{"compound": "rhombohedral LaKNBr", "space_group": "R3m", "system": "-0.8% (112̄0) biaxial strain", "method": "GGA-PBEsol", "remark": "without LO-TO splitting", "maximum zone-center phonon frequency (no LO-TO splitting) [cm^-1]": 371}
{"compound": "trigonal ordered AlP₀.₅Sb₀.₅", "space_group": "P3m1", "system": "-1% [112̄0] uniaxial strain", "method": "GGA-PBEsol", "remark": "without LO-TO splitting", "maximum zone-center phonon frequency (no LO-TO splitting) [cm^-1]": 413}